Crystal & Space group & Theory & Result \\
\hline
AlO$_{12}$Rb$_2$Te$_3$ & R$\bar{3}$m & DFT-r2SCAN & number of 4p electrons per rubidium atom in filled states 6.0; rubidium 4p band centre (filled states only, Fermi level at zero) -8.38 eV; number of 3p electrons per aluminum atom in filled states 0.7; aluminum 3p band centre (filled states only, Fermi level at zero) -4.41 eV; number of 5s electrons per tellurium atom in filled states 0.7; tellurium 5s band centre (filled states only, Fermi level at zero) -9.95 eV \\
Au$_5$Ba$_2$Si$_2$ & P4/mmm & DFT-r2SCAN & d$_{NN}$(Au–Si) 2.43 angstrom; d$_{NN}$(Ba–Au) 3.35 angstrom \\
RhZn$_2$ & Cmcm & DFT-r2SCAN & reflectivity at 450 nm 51 %; reflectivity at 550 nm 54 %; reflectivity at 633 nm 57 %; reflectivity at 650 nm 58 % \\
PaSi$_2$ & P6/mmm & DFT-r2SCAN & ρλ figure of merit along the worst transport axis 15.5 ×10⁻¹⁶ Ω m² \\
Te$_7$Y$_5$ & C2/m & r2SCAN+rVV10 & partial DOS of Y 4d states at E$_F$ per eV and Y atom 0.46; partial DOS of Te 5s states at E$_F$ per eV and Te atom 0.002; partial DOS of Te 5p states at E$_F$ per eV and Te atom 0.033 \\
BiIMnSe$_2$ & C2/m & r2SCAN+rVV10 & elastic stiffness constant C$_{46}$ 6.5 GPa \\
C$_4$MoNTi$_4$ & R$\bar{3}$m & DFT-r2SCAN & imaginary part of the dielectric constant due to interband transitions at 0.5 eV 72; imaginary part of the dielectric constant due to interband transitions at 0.75 eV 48; imaginary part of the dielectric constant due to interband transitions at 1 eV 25; imaginary part of the dielectric constant due to interband transitions at 1.25 eV 16; imaginary part of the dielectric constant due to interband transitions at 1.5 eV 10; imaginary part of the dielectric constant due to interband transitions at 2 eV 10 \\
Cl$_6$GdKRb$_2$ & Fm$\bar{3}$m & r2SCAN+rVV10 & magnetization 0.24 T \\